Q: What does GGA-PBEsol give for hexagonal AgC2Li in P-6m2?
A: The E_f is 0.44 eV per atom.

Q: What does vdW-DF3-opt1 give for monoclinic Cu2GeHgSeTe3 in Cm (remark: doubtful: it includes the strain energy of another functional's geometry)?
A: The E_f is -0.08 eV per atom.